{"compound": "Al3Ni2", "space_group": "P-3m1", "system": "randomly located oxygen interstitial defects (O_i), 3.0 per 100 lattice sites, begun near sites of Ni, with those atoms pushed between the sites instead", "method": "GGA-PBEsol", "remark": "not fully relaxed", "smallest nearest-neighbour separation between oxygen atoms [Å]": 2.51, "d_min(O–Ni) [Å]": 3.00, "d_min(O–Al) [Å]": 1.82, "smallest nearest-neighbour separation between nickel atoms [Å]": 2.60, "d_min(Ni–Al) [Å]": 2.36, "smallest nearest-neighbour separation between aluminum atoms [Å]": 2.62}